DFT results

We ran MACE-MPA-0 (machine-learned potential) on rhombohedral Co2CuSc4 in R-3m and found that its elastic constant C44 is 43.57 GPa, its Poisson's ratio (Hill average) is 0.355, its longitudinal speed of sound in a polycrystal is 4.902 km/s, its transverse speed of sound in a polycrystal is 2.322 km/s and its elastic Debye temperature is 299.1 K. We ran SevenNet-l3i5 (machine-learned potential) on trigonal Cd5S3Se3Zn in P3m1 and found that its elastic constant C44 is 13.42 GPa, its Poisson's ratio (Hill average) is 0.362, its longitudinal speed of sound in a polycrystal is 3.772 km/s, its transverse speed of sound in a polycrystal is 1.752 km/s and its elastic Debye temperature is 195.8 K. When cubic AgPdY2 in Fm-3m (using the Sc2PdAg cell parameters) is calculated with GGA-PBEsol, the elastic constant C44 is 60.68 GPa, the Poisson's ratio (Hill average) is 0.395, the longitudinal speed of sound in a polycrystal is 4.988 km/s, the transverse speed of sound in a polycrystal is 2.078 km/s and the elastic Debye temperature is 265.4 K. We ran MACE-MPA-0 (machine-learned potential) on rhombohedral In3Sc3Se8Ti in R-3m and found that its elastic constant C44 is 17.85 GPa, its Poisson's ratio (Hill average) is 0.212, its longitudinal speed of sound in a polycrystal is 3.522 km/s, its transverse speed of sound in a polycrystal is 2.130 km/s and its elastic Debye temperature is 234.9 K. We ran GGA-PBEsol on cubic IrLiSiTi in F-43m and found that its elastic constant C44 is 142.6 GPa, its Poisson's ratio (Hill average) is 0.270, its longitudinal speed of sound in a polycrystal is 6.031 km/s, its transverse speed of sound in a polycrystal is 3.385 km/s and its elastic Debye temperature is 476.6 K. We ran MACE-MPA-0 (machine-learned potential) on MgZnCu2N in P4/mmm (remark: doubtful: it relaxed to a cell whose proportions differ from the given one's by over 8%) and found that its elastic constant C44 is 9.06 GPa, its highest zone-centre vibration of the computed cell is 481.6 cm⁻¹, its Poisson's ratio (Hill average) is 0.395, its longitudinal speed of sound in a polycrystal is 4.495 km/s, its transverse speed of sound in a polycrystal is 1.871 km/s and its elastic Debye temperature is 265.5 K. We ran PET-OMat-S (machine-learned potential) on tetragonal Co7Cr in P4/mmm and found that its elastic constant C44 is 159.6 GPa, its Poisson's ratio (Hill average) is 0.226, its longitudinal speed of sound in a polycrystal is 5.941 km/s, its transverse speed of sound in a polycrystal is 3.537 km/s and its elastic Debye temperature is 526.9 K. We ran GFN1-xTB (tight binding) on B4NP2As in P3m1 and found that its elastic constant C44 is 109.2 GPa, its Poisson's ratio (Hill average) is 0.249, its Vickers hardness (empirical estimate) is 17.21 GPa, its longitudinal speed of sound in a polycrystal is 9.575 km/s, its transverse speed of sound in a polycrystal is 5.532 km/s and its elastic Debye temperature is 826.8 K. We ran PET-OMat-S (machine-learned potential) on Hf3Zr3GeSi2 in P-62m (on the lattice of Hf3Ti3GeSi2) and found that its elastic constant C44 is 94.08 GPa, its Poisson's ratio (Hill average) is 0.344, its longitudinal speed of sound in a polycrystal is 5.417 km/s, its transverse speed of sound in a polycrystal is 2.643 km/s and its elastic Debye temperature is 340.7 K. When hexagonal La2P2Pt in P63/mmc is calculated with SevenNet-l3i5 (machine-learned potential), the elastic constant C44 is 35.14 GPa, the Poisson's ratio (Hill average) is 0.364, the longitudinal speed of sound in a polycrystal is 4.140 km/s, the transverse speed of sound in a polycrystal is 1.915 km/s and the elastic Debye temperature is 222.8 K. When rhombohedral AlCuF6 in R-3 is calculated with SevenNet-l3i5 (machine-learned potential), the elastic constant C44 is 57.67 GPa, the Poisson's ratio (Hill average) is 0.101, the longitudinal speed of sound in a polycrystal is 5.056 km/s, the transverse speed of sound in a polycrystal is 3.369 km/s and the elastic Debye temperature is 485.9 K. We ran PET-MAD-S 1.6 (machine-learned potential) on hexagonal Ag2CuSn3Y3 in P-62m and found that its elastic constant C44 is 41.71 GPa, its Poisson's ratio (Hill average) is 0.309, its longitudinal speed of sound in a polycrystal is 4.061 km/s, its transverse speed of sound in a polycrystal is 2.137 km/s and its elastic Debye temperature is 251.8 K. When tetragonal PbS2 in P42/nmc is calculated with DFT-LDA (remark: doubtful: it relaxed to a cell whose proportions differ from the given one's by over 8%), the elastic constant C44 is 15.89 GPa and the Poisson's ratio (Hill average) is 0.361. We ran PET-OMat-S (machine-learned potential) on trigonal C5Si3TaW in P3m1 and found that its elastic constant C44 is 33.09 GPa, its Poisson's ratio (Hill average) is 0.335, its longitudinal speed of sound in a polycrystal is 6.507 km/s, its transverse speed of sound in a polycrystal is 3.239 km/s and its elastic Debye temperature is 476.1 K. We ran PET-OMat-S (machine-learned potential) on Hf5ScRh4 in P4/mmm and found that its elastic constant C44 is 48.86 GPa and its Poisson's ratio (Hill average) is 0.381. We ran SevenNet-0 (machine-learned potential) on MgTi4Co5 in P4/mmm and found that its elastic constant C44 is 49.65 GPa, its Poisson's ratio (Hill average) is 0.386, its longitudinal speed of sound in a polycrystal is 5.586 km/s, its transverse speed of sound in a polycrystal is 2.404 km/s and its elastic Debye temperature is 338.3 K. When hexagonal GeLaZn in P63/mmc is calculated with SevenNet-l3i5 (machine-learned potential), the elastic constant C44 is 27.43 GPa, the Poisson's ratio (Hill average) is 0.315, the longitudinal speed of sound in a polycrystal is 4.039 km/s, the transverse speed of sound in a polycrystal is 2.099 km/s and the elastic Debye temperature is 244.3 K. When trigonal C2Ga2TaZr3 in P-3m1 is calculated with PET-OMat-S (machine-learned potential), the elastic constant C44 is 87.33 GPa, the Poisson's ratio (Hill average) is 0.238, the longitudinal speed of sound in a polycrystal is 5.576 km/s, the transverse speed of sound in a polycrystal is 3.270 km/s and the elastic Debye temperature is 425.1 K. When tetragonal CoFe2Ni9 in P4/mmm is calculated with MACE-MPA-0 (machine-learned potential), the elastic constant C44 is 136.1 GPa, the Poisson's ratio (Hill average) is 0.290, the longitudinal speed of sound in a polycrystal is 6.364 km/s, the transverse speed of sound in a polycrystal is 3.463 km/s and the elastic Debye temperature is 515.6 K. When MgZnSnAl2 in I4mm is calculated with PET-OMAD-S (machine-learned potential), the elastic constant C44 is 4.80 GPa, the Poisson's ratio (Hill average) is 0.417, the longitudinal speed of sound in a polycrystal is 3.976 km/s, the transverse speed of sound in a polycrystal is 1.497 km/s and the elastic Debye temperature is 185.5 K. We ran MACE-MPA-0 (machine-learned potential) on hexagonal C2CrMo3N2 in P-6m2 and found that its elastic constant C44 is 132.0 GPa, its Poisson's ratio (Hill average) is 0.329, its longitudinal speed of sound in a polycrystal is 8.402 km/s, its transverse speed of sound in a polycrystal is 4.244 km/s and its elastic Debye temperature is 661.6 K. Experiment gives unstrained AsGa (F-43m) a Poisson's ratio of 0.24, a longitudinal speed of sound of 5.12 km/s and a transverse speed of sound of 3.35 km/s (single crystal, 300 K, piezoelectrically active shear mode). Experiment gives unstrained AsGa (cubic, F-43m) a Debye temperature of 344 K. We ran MACE-MPA-0 (machine-learned potential) on hexagonal AsGa in P63/mmc (using the AlAs cell parameters) and found that its elastic constant C44 is 38.49 GPa, its Poisson's ratio (Hill average) is 0.369, its longitudinal speed of sound in a polycrystal is 4.621 km/s, its transverse speed of sound in a polycrystal is 2.105 km/s and its elastic Debye temperature is 266.9 K. We ran Stillinger-Weber (force field) on tetragonal HgSe2Zn in P-4m2 and found that its elastic constant C44 is 24.33 GPa, its Poisson's ratio (Hill average) is 0.329, its longitudinal speed of sound in a polycrystal is 3.568 km/s, its transverse speed of sound in a polycrystal is 1.802 km/s and its elastic Debye temperature is 204.8 K. We ran r²SCAN on SrGa2As2 in P63/mmc and found that its elastic constant C44 is 42.34 GPa, its Poisson's ratio (Hill average) is 0.217, its longitudinal speed of sound in a polycrystal is 4.668 km/s, its transverse speed of sound in a polycrystal is 2.806 km/s and its elastic Debye temperature is 318.4 K.